Calculated properties

According to CCSD(T)//ωB97X-D3(BJ), the gas-phase dissociative electron attachment e⁻ + InCl(OH)2 → InCl(OH)⁻ + OH (remark: not checked against measurements) has a thermochemical threshold energy at 0 K of 0.59 eV.